compound, space group, system, measured, method, computed smallest direct gap [eV]
tungsten trioxide, P4̄2₁m, +0.75% biaxial strain in the (001) plane, "unstrained WO3 (P21/c): smallest direct gap 3.5 eV (direct optical gap, photoelectrochemical)", DFT-PBEsol, 1.416
BaO2, Cmcm, -, -, DFT (r2SCAN), 3.241